* amorphous SiO2 with 4.1 Si-CH3 per nm², C atom (in a molecule with no bond to the surface; bonded to 3 H and N; one of 6 alike) of intact adsorbed ZrCp(NMe2)3, coverage 0.69 per nm²: r2SCAN ΔSCF on r2SCAN+rVV10 geometries (remark: its lab check passed, but had no case like this; one small patch, and a learned potential made the glass) C 1s core-level binding energy (CLBE, from the surface's pre-adsorption vacuum level, aligned to one measured peak) 289.92 eV